DFT results

Compound, System, Theory, Remark, "In 1s binding energy shift without final-state effects, relative to the In average in the defect-free film [eV]", Initial-state In 1s core-level binding energy shift relative to the same atom in the defect-free structure [eV]
amorphous phase of In-Ga-Zn-O with 4:2:3 cation stoichiometry, "In atom (bonded to 4 O; 2.86 Å from the defect) at an O vacancy with one H 2.7 Å away (charge -1; as H on metal; the missing O was bonded to 1 In, 1 Ga and 1 Zn; the metals nearest to the vacant site are Zn at 1.8 Å, In at 1.8 Å, In at 2.8 Å, In at 2.9 Å and Ga at 3.1 Å)", r2SCAN, "not checked against measurements; a learned potential made the glass; metals trap two of the electrons, and in HSE06 such forms are almost never as stable as charge +1; without the cell's charged background, about 0.2 eV higher per unit of positive charge; with the core hole its sign may differ", 0.32, -0.04
amorphous indium-zinc oxide (2:1 In:Zn), "In atom (bonded to 6 O; 3.79 Å from the defect) at an O vacancy holding one H (charge -1; as H on metal; the missing O was bonded to 3 In; nearest metals In at 1.8 Å, In at 2.1 Å, In at 2.7 Å, In at 3.5 Å and In at 3.6 Å)", r2SCAN, "not checked against measurements; a learned potential made the glass; it may ionize in a larger cell; metals trap two of the electrons, and in HSE06 such forms are almost never as stable as charge +1; without the cell's charged background, about 0.2 eV higher per unit of positive charge; with the core hole its sign may differ", 0.11, -0.04